{"formula": "In24CuAs7Se48", "sg": "P1", "xc": "r2SCAN+rVV10", "net magnetic moment [μB/atom]": 0.00}
{"formula": "MoNbBN", "sg": "Cmcm", "xc": "r2SCAN", "net magnetic moment [μB/atom]": 0.00}